| formula | space group | system | method | Bader charge of O (one atom 1.3 Å from the defect's centre) [e] | Bader charge of O (one atom 2.0 Å from the defect's centre) [e] | Bader charge of O (one atom 2.5 Å from the defect's centre) [e] | Bader charge of Hf (one atom 2.7 Å from the defect's centre) [e] | Bader charge of O (one atom 2.7 Å from the defect's centre) [e] | Bader charge of O (mean over 2 atoms 2.8 Å from the defect's centre) [e] |
|---|---|---|---|---|---|---|---|---|---|
| monoclinic HfO2 | P21/c | N_{O}-Ca_{Hf}, defect charge +3, O site with CN = 3, host d(O–Hf) = 2.04–2.14 Å | r²SCAN | -0.87 | -0.88 | -1.30 | 2.59 | -1.35 | -1.34 |